PuCoCsCl6 (space group C2) by r2SCAN+U -> 5p-projected electron count per Cs site in the occupied bands 6.0, centre of gravity of the occupied Cs 5p states with respect to the top of the valence band -7.53 eV, 3d-projected electron count per Co site in the occupied bands 7.2, centre of gravity of the occupied Co 3d states with respect to the top of the valence band -3.97 eV, 6d-projected electron count per Pu site in the occupied bands 1.7, 5f-projected electron count per Pu site in the occupied bands 5.2
AuRhBa4 (space group P21/c) by DFT-r2SCAN -> 5p-projected electron count per Ba site in the occupied bands 6.0, DOS-weighted average of E − EF over occupied Ba 5p states -14.13 eV, 4d-projected electron count per Rh site in the occupied bands 9.1, DOS-weighted average of E − EF over occupied Rh 4d states -1.68 eV, 5d-projected electron count per Au site in the occupied bands 9.8, DOS-weighted average of E − EF over occupied Au 5d states -4.76 eV
BaBe2As2O8 (space group P-3m1) by DFT-r2SCAN -> 5p-projected electron count per Ba site in the occupied bands 6.0, centre of gravity of the occupied Ba 5p states with respect to the top of the valence band -10.60 eV, 4s-projected electron count per As site in the occupied bands 0.5, centre of gravity of the occupied As 4s states with respect to the top of the valence band -8.57 eV, 4p-projected electron count per As site in the occupied bands 1.2, centre of gravity of the occupied As 4p states with respect to the top of the valence band -4.76 eV
Pt3Sr3Si (space group C2/m) by DFT-r2SCAN -> 5d-projected electron count per Pt site in the occupied bands 9.3, DOS-weighted average of E − EF over occupied Pt 5d states -3.12 eV, 3p-projected electron count per Si site in the occupied bands 3.1, DOS-weighted average of E − EF over occupied Si 3p states -3.75 eV
Tl2NpF6 (space group Cmcm) by r2SCAN+U -> 6s-projected electron count per Tl site in the occupied bands 1.8, centre of gravity of the occupied Tl 6s states with respect to the top of the valence band -2.63 eV, 6p-projected electron count per Tl site in the occupied bands 0.4, centre of gravity of the occupied Tl 6p states with respect to the top of the valence band -3.90 eV, 6d-projected electron count per Np site in the occupied bands 1.2, centre of gravity of the occupied Np 6d states with respect to the top of the valence band -4.67 eV
PdSn2Cl6 (space group P21/c) by r2SCAN+rVV10 -> 4d-projected electron count per Pd site in the occupied bands 8.8, centre of gravity of the occupied Pd 4d states with respect to the top of the valence band -1.88 eV, 5s-projected electron count per Sn site in the occupied bands 1.9, centre of gravity of the occupied Sn 5s states with respect to the top of the valence band -4.50 eV, 5p-projected electron count per Sn site in the occupied bands 1.3, 3p-projected electron count per Cl site in the occupied bands 5.4
MnPd5Au6 (space group Immm) by DFT-r2SCAN -> 3d-projected electron count per Mn site in the occupied bands 5.4, DOS-weighted average of E − EF over occupied Mn 3d states -3.40 eV, 4d-projected electron count per Pd site in the occupied bands 9.5, DOS-weighted average of E − EF over occupied Pd 4d states -2.20 eV, 5d-projected electron count per Au site in the occupied bands 9.7, DOS-weighted average of E − EF over occupied Au 5d states -4.28 eV
CrRh6Ir (space group P4/mmm) by DFT-r2SCAN -> 3d-projected electron count per Cr site in the occupied bands 4.9, DOS-weighted average of E − EF over occupied Cr 3d states -2.22 eV, 4d-projected electron count per Rh site in the occupied bands 8.2, DOS-weighted average of E − EF over occupied Rh 4d states -3.17 eV, 5d-projected electron count per Ir site in the occupied bands 7.8, DOS-weighted average of E − EF over occupied Ir 5d states -3.64 eV
ZnIr2LaCa (space group Imm2) by DFT-r2SCAN -> 5d-projected electron count per La site in the occupied bands 2.4, DOS-weighted average of E − EF over occupied La 5d states -2.81 eV, 4f-projected electron count per La site in the occupied bands 0.2, DOS-weighted average of E − EF over occupied La 4f states -1.93 eV, 5d-projected electron count per Ir site in the occupied bands 8.3, DOS-weighted average of E − EF over occupied Ir 5d states -2.33 eV
Cu3AmTe3 (space group R-3) by DFT-r2SCAN -> 3d-projected electron count per Cu site in the occupied bands 9.8, DOS-weighted average of E − EF over occupied Cu 3d states -2.43 eV, 6d-projected electron count per Am site in the occupied bands 2.1, 5f-projected electron count per Am site in the occupied bands 6.7, DOS-weighted average of E − EF over occupied Am 5f states -0.58 eV, 5s-projected electron count per Te site in the occupied bands 1.7
Zn3Mg2 (space group Fdd2) by DFT-r2SCAN -> 3d-projected electron count per Zn site in the occupied bands 10, DOS-weighted average of E − EF over occupied Zn 3d states -7.79 eV
YTOS (space group I4/mmm) by DFT-r2SCAN -> 4d-projected electron count per Y site in the occupied bands 1.5, centre of gravity of the occupied Y 4d states with respect to the top of the valence band -3.57 eV, 3d-projected electron count per Ti site in the occupied bands 2.0, centre of gravity of the occupied Ti 3d states with respect to the top of the valence band -4.89 eV, 2p-projected electron count per O site in the occupied bands 4.9, centre of gravity of the occupied O 2p states with respect to the top of the valence band -4.06 eV